- ordered Mn3Sn0.5Ge0.5 [P4/mmm], +0.5% [100] uniaxial strain: LDA (remark: not the ground state) electronic DOS in a window of about ±0.2 eV centered on the Fermi energy 1.109 states/eV per atom, spin polarization around the Fermi energy -22.68 %, highest spin magnetic moment among all atomic sites 2.550 μB
- NaCl-type TmSb: r²SCAN+rVV10 (remark: doubtful: the average over energy may be far from the value at the Fermi level itself, and can even change the other way) electronic DOS in a window of about ±0.2 eV centered on the Fermi energy 2.561 states/eV per atom
- CrY2CaO6 [R-3], at 8 GPa: LAK electronic DOS in a window of about ±0.2 eV centered on the Fermi energy 0.501 states/eV per atom, spin polarization around the Fermi energy 100 %, highest spin magnetic moment among all atomic sites 2.108 μB
- CuCoRu2 [Pmmm]: GGA-PBE (remark: doubtful) electronic DOS in a window of about ±0.2 eV centered on the Fermi energy 1.367 states/eV per atom, ⟨vF⟩ 2.989 10⁵ m/s
- SrAu2 [P6/mmm], -1% biaxial strain in the (0001) plane: r²SCAN electronic DOS in a window of about ±0.2 eV centered on the Fermi energy 0.311 states/eV per atom, ⟨vF⟩ 8.350 10⁵ m/s, strain energy 2.747 meV per atom, mean biaxial stress (tension positive) -1.649 GPa
- PtAl2 [P4/mmm]: LDA electronic DOS in a window of about ±0.2 eV centered on the Fermi energy 0.427 states/eV per atom, ⟨vF⟩ 8.107 10⁵ m/s
- PtCu4Co3 [P3m1], (0001)-plane biaxial strain: +0.8%: GGA-PBEsol electronic DOS in a window of about ±0.2 eV centered on the Fermi energy 0.655 states/eV per atom, spin polarization around the Fermi energy -49.14 %, highest spin magnetic moment among all atomic sites 1.647 μB, strain energy 1.969 meV per atom, mean biaxial stress (tension positive) 3.253 GPa
- ReWS3Se, 2D sheet: GGA-PBE electronic DOS in a window of about ±0.2 eV centered on the Fermi energy 0.541 states/eV per atom